Calculated properties

According to DD-r2SCAN, Zr on the La site next to Hf on the La site in hexagonal La2O3 (most stable geometry for each charge state) (remark: not checked against measurements) has a relaxation volume (charge -1, Fermi level at the valence band top) of -9.0 Å³ and a relaxation volume (charge -1, Fermi level at the conduction band bottom) of -9.5 Å³.
According to HISS, interstitial-type O defect near the boundary of non-crystalline HfO2 on non-crystalline Al2O3 (in a-Al2O3 0.9 Å from interface 2, bound to 2 O at charge +2, to 2 Al + 2 Hf at charge -2, Fermi energy at the a-HfO2 valence-band edge, against the isolated O2 molecule) (remark: one site in one model; includes a wider rearrangement of the stack; the defect moves or rebonds away from this site; not converged with the cell's size; not checked against measurements) has a formation energy (charge -1) of 3.56 eV.
According to transition-state theory with Eckart tunneling on PBE0-D3(BJ)//ωB97X-D3(BJ), the gas-phase protolysis Sc(Me-amd)Cp2 + HCl → Sc(Me-amd)CpCl + CpH (Me-amd: N,N'-dimethylacetamidinate) (remark: the same calculation in ωB97M-V missed its lab check on rates; a lower saddle may exist) has a log10 of the rate constant in cm³ molecule⁻¹ s⁻¹ (100 °C, high-pressure limit) of -17.5, a log10 of the rate constant in cm³ molecule⁻¹ s⁻¹ (200 °C, high-pressure limit) of -16.8, a log10 of the rate constant in cm³ molecule⁻¹ s⁻¹ (300 °C, high-pressure limit) of -16.2 and a log10 of the rate constant in cm³ molecule⁻¹ s⁻¹ (400 °C, high-pressure limit) of -15.8.
At the r2SCAN+rVV10 level, the band of the bend of OH bonded to two Zn (the lower in wavenumber of 2 such; one mode per cell) at the reacting site before the step O-H* + Si(OEt)4 → O-Si(OEt)3* + EtOH on amorphous InGaZnO4 with 6.9 OH per nm² (1.2 nm² cell) (remark: not checked against measurements; one small patch, and a learned potential made the glass; less sure, as it couples to atoms that were held) shows an infrared intensity (per cell, field normal to the surface) of 4.0 km/mol.
At the optB86b-vdW on r2SCAN geometries level, Ga diffusion by exchange with a vacancy in MoP (space group P-6m2) (substitutional on the Mo site, paired with V_Mo) (remark: not checked against measurements; a structure wasn't relaxed in its final electronic state) shows a solute-vacancy binding energy (positive if they attract) of 0.42 eV.
At the optB88-vdW//rev-vdW-DF2 level, MoO* → Mo* + O* on Si-terminated Mo3Si(110) with 14.8 Si/nm² preadsorbed (slab area 1.35 × 10⁻¹⁴ cm² per cell) (remark: the same calculation in rev-vdW-DF2 missed its lab check on clean surfaces' barriers; the surface itself rearranges; the layer has a lower arrangement that the search missed; the barrier may be too high, as the path starts above the reactants' lowest state; the saddle has no imaginary mode on a rigid slab; a lower path, on which other bonds change too, may exist) shows a reverse activation barrier from the separately adsorbed products of 1.57 eV.
According to HSE06 ΔSCF on r2SCAN geometries, an O atom (neighbours Ga at 1.94 Å (which has 4 O), Zn at 2.00 Å (4 O), Zn at 2.02 Å (3 O), Zn at 2.04 Å (4 O); 2.5 Å from the defect) at an O vacancy (charge 0; the missing O was bonded to 2 In and 2 Zn; nearest metals Zn at 1.6 Å, In at 1.9 Å, In at 2.4 Å, Zn at 2.6 Å and Ga at 3.3 Å) in amorphous In-Ga-Zn oxide (In:Ga:Zn = 1:1:2) (remark: not checked against measurements; a learned potential made the glass) has a core-level O 1s binding-energy shift (relative to its element's mean in the defect-free film) of 0.75 eV.
According to r2SCAN ΔSCF, a Ga atom (with a share of the trapped electrons; neighbours O at 1.87, 1.95 and 1.97 Å; nearest metal In at 2.65 Å; 1.81 Å from the defect) at an O vacancy holding one H (charge -1; as H on metal; the missing O was bonded to 2 In and 1 Ga; nearest metals In at 1.6 Å, Ga at 1.8 Å, In at 2.2 Å, In at 3.5 Å and In at 3.5 Å) in amorphous In-Ga oxide (In:Ga = 2:1) (remark: not checked against measurements; a learned potential made the glass; it may ionize in a larger cell; metals trap two of the electrons, and in HSE06 such forms are almost never as stable as charge +1; without the cell's charged background, about 0.2 eV higher per unit of positive charge) has a core-level Ga 2p binding-energy shift (relative to its element's mean in the defect-free film) of -0.39 eV.
At the r2SCAN+rVV10//rev-vdW-DF2 level, the dissociation step *Ru(CO)4 → *Ru(CO)3 + *CO on H/Ru(0001) with 9.8 H atoms per nm² already on the surface (slab area 1.02 × 10⁻¹⁴ cm² per cell) (remark: the same calculation in rev-vdW-DF2 missed its lab check on clean surfaces' barriers) shows an energy of the transition state relative to the gas-phase reactant of -3.82 eV.
At the r2SCAN level, interstitial H near the SiO2/Al0.25Ga0.75N interfaces on both polar faces (3.6 Å into amorphous SiO2 from interface 2 (N face, (000-1), of Al0.25Ga0.75N against SiO2), bonded to 1 O at charge +1 and to 1 Ga at charge -1, EF at the Al0.25Ga0.75N VBM, vs. H2 molecules) (remark: one site in one model; not checked against measurements) shows a formation energy (charge +1) of -2.49 eV.
At the HSE06 on r2SCAN geometries level, Se-doped SiGe (F-43m, 6.25% of Si sites substituted, 1.5×10²¹ cm⁻³) (ordered alloy, periodic neutral dopants on -43m-symmetry sites, pristine r2SCAN cell, no SOC) (remark: not checked against measurements) shows a calculated band gap of the undoped host of 1.091 eV.
At the r2SCAN level, diffusion of P along the Ru(0001)–TiN(111) coincidence boundary, TiN being Ti-terminated (16:13 coincidence cell, rotation angle 13.9°, TiN strained by 0.3% and 0.3%) (remark: this method missed its lab check; an idealized interface) shows a migration barrier of the pair of substitutional P and a vacancy on Ru sites (along [2-1-10]) of 2.23 eV, a migration barrier of the pair of substitutional P and a vacancy on Ru sites (along [01-10]) of 2.23 eV, a migration barrier of the P interstitial or interstitialcy (along [2-1-10]) of 1.45 eV and a migration barrier of the P interstitial or interstitialcy (along [01-10]) of 1.45 eV.
According to RPBE, Sn/NiSi(010) (single adatom, clean surface, Pnma setting with b shortest) (remark: the same calculation in r2SCAN+rVV10 missed its lab check on barriers; probably depends on the cell's size; the thin slab distorts; the surface is metastable, as it has a lower form) has a hopping diffusion barrier in the easiest direction of 0.589 eV and a hopping diffusion barrier in the second easiest direction of 0.697 eV.
According to rev-vdW-DF2 on r2SCAN+rVV10 geometries, a single Cl atom on a freestanding 1H-WSe2 monolayer with one Se vacancy in the top surface (remark: r2SCAN+rVV10 missed the one such barrier measured; bonds of the sheet break open; the atom probably desorbs more easily than it passes; partly strain, at r2SCAN+rVV10's lattice constant) has a barrier to pass through the sheet from where it lands (from above) of 6.62 eV and a barrier to pass through the sheet from where it lands (from below) of 4.84 eV.
According to r2SCAN molecular dynamics, the recoil ejection of Hf from the surface of bare monoclinic HfO2(-111) slab (kick 50° from the outward normal at a random open azimuth to the Hf atom, which has 6 Hf-O bonds to the surface and lies 0.91 Å below the highest atom, 1.31 nm² cell at 0 K, one trajectory after a recoil of 37.87 eV, the departing fragment being the kicked atoms with any ligands that hung on them, less any that have broken away) has a kinetic energy of the departing fragment along the normal (at 113.16 fs) of 3.63 eV, a kinetic energy of the departing fragment along the normal (at 141.49 fs) of 2.07 eV, a kinetic energy of the departing fragment along the normal (at 176.2 fs) of 2.46 eV and a kinetic energy of the departing fragment along the normal (at 205.92 fs) of 2.35 eV.
At the r2SCAN+rVV10 level, a short-circuited Pt(001)/KNbO3(001)/Pt(001) capacitor with a tetragonal P4mm film (NbO2-terminated bottom, KO-terminated top, 16 cation monolayers, fcc Pt electrodes strained to match the film, abrupt single-domain supercell, polarization pointing toward the top electrode) (remark: not checked against measurements; a band edge is near the Fermi level in r2SCAN+rVV10, so carriers may spill into the film) shows an out-of-plane electric field in the film (negative if it opposes the polarization) of -0.1 MV/cm.
According to HSE06, F on O's site next to a vacancy of Ga in beta-Ga2O3 (space group C2/m) (on the Ga site with 4 O neighbours at a mean 1.84 Å and the O site with 3 Ga neighbours at a mean 1.91 Å, net spin 2 μB at charge 0 and 1 μB at charge -1) (remark: such values missed their lab check) has an emission width at 0 K (electron capture at charge 0) of 0.63 eV.
According to HSE06 on r2SCAN geometries, an In atom (bonded to 6 O; 3.90 Å from the defect) at interstitial H (charge -1; as H on metal; nearest metals In at 1.7 Å, In at 2.5 Å, In at 3.1 Å, In at 3.3 Å and In at 3.4 Å) in amorphous In-Zn-O with In:Zn = 5:1 (remark: such values missed their lab check, which had only other elements; a learned potential made the glass; usually not the lowest form at this charge; includes a lasting rearrangement of the glass) has a quadrupole coupling C_Q of ¹¹⁵In of -315 MHz.
At the r2SCAN+rVV10 on r2SCAN geometries level, one impact of a neutral 50 eV Xe atom on bare Si(100), with buckled dimers (p(2×2)) (incident along the normal, on a line that passes 1.79 Å from Si at the top and 0.84 Å from Si 1.4 Å below the top, slab at 0 K, at the moment of the greatest force on the projectile) (remark: not checked against measurements; one trajectory, not a mean) shows a potential energy (relative to the slab at rest and the projectile far away) of 10.70 eV.
At the PBEsol on HSE06 geometries level, Rh on the Hf site in ordered Hf0.5Zr0.5O2 (space group Pc) (polar orthorhombic phase, Hf and Zr in alternate (001) planes, charge +1, spin 1, about C1 symmetry, nucleus: Zr with 7 O at 2.06 to 2.28 Å, 3.64 Å from the atom with the most spin) (remark: not checked against measurements; the sign means little, as η is near 1) shows a quadrupole coupling eQVzz/h of ⁹¹Zr of 16.0 MHz.
According to r2SCAN, Mg hopping between interstitial positions in AlTi2C (space group P63/mmc) has a magnetic moment of Mg (at the transition state) of 0 μB, a relaxation volume (at the transition state) of 16.4 Å³, a shortest Mg-Al distance (at the transition state) of 2.41 Å and a shortest Mg-Ti distance (at the transition state) of 2.81 Å.
At the r2SCAN level, an O atom (bonded to 1 Ga and 3 Zn; 2.92 Å from the defect) at an O vacancy (charge 0; the missing O was bonded to 2 Ga and 1 Zn; nearest metals Ga at 1.5 Å, Ga at 1.6 Å, Zn at 2.4 Å, Ga at 3.3 Å and Zn at 3.5 Å) in amorphous InGaZnO_x (In/Ga/Zn molar ratio 1/3/6) (remark: such values missed their lab check; a learned potential made the glass) shows a quadrupole coupling C_Q of ¹⁷O of 2.79 MHz and a field-gradient asymmetry η of 0.83.
According to PBEsol on r2SCAN+rVV10 geometries, a shorted capacitor of polar (Pca21) Hf0.5Zr0.5O2 (111) between Pt(111) electrodes (6 cation planes thick, ordered alloy, fcc Pt strained to fit the film, abrupt single-domain model, polarization counted from cubic fluorite, with Y in place of all the outermost cations and 1/2 O removed for each outermost cation at its top interface) (remark: not checked against measurements; an electrode reconstructed; such voltages were far off in lab checks, mostly with the wrong sign) has a built-in voltage (top electron barrier minus bottom, at zero displacement field) of 0.70 V.
At the r2SCAN+rVV10 on rescaled rev-vdW-DF2 geometries level, a single B impurity on a subsurface Ni site 2.0 Å deep in ferromagnetic Ni(111) (remark: the same calculation in rev-vdW-DF2 missed its lab check on pure metals) shows a substitution energy (B taken from gaseous BH3 minus 3/2 H2, Ni returned to ferromagnetic solid Ni) of -0.27 eV and a segregation energy (from the like site 4.0 Å deep, negative if this site is favored) of -0.03 eV.